r²SCAN+rVV10 gives the band of the symmetric Hf-O stretch of O bonded to two Hf (mixed with the Hf-N stretch of N bonded to two C and Hf; Hf-O stretch of OH bonded to two Hf; one mode per cell) at the reacting site after the step Hf-O-H* + Hf(NMe2)4 → Hf-O-Hf(NMe2)3* + HNMe2 (earlier: HfCl4 binds at O-H and loses Cl as HCl, then H2O replaces the grafted group's Cl with OH, releasing HCl (three times)) on alpha-cristobalite SiO2 (101) surface carrying 4.9 × 10¹⁴ single silanols/cm² (slab model with a cell area of 1.6 nm²) (remark: such values missed their lab check in r2SCAN+rVV10; the product may have lower forms) an ω_harm of 543 cm-1.